Within AM05, a cadmium-on-bismuth substitution (Cd_{Bi}) in Rh3GeBi2 (space group Cm) (1/12 substitution) is found to have a density of states within about 0.4 eV of the Fermi energy of 0.538 states/eV per atom.
Within LDA+U, FeWO4Cl (space group P4/nmm) (remark: not the ground state) is found to have a largest on-site spin moment of 4.297 Bohr magnetons.